Crystal & System & Method & Remark & Log10 of the Eyring rate per bond in s⁻¹ (80 °C, 1 mol/L of etchant) \\
\hline
aqueous cleavage of the Si-O bond of Si(OSi(OH)3)F2-OSi(OH)3 (a cluster model of SiO2) by HF & 3 additional explicit water molecules, 1 M etchant, associative mechanism & LC-ωPBE-D3(BJ)/SMD//B3LYP-D4 & this method missed its lab check; the change with temperature is unreliable & 5.2 \\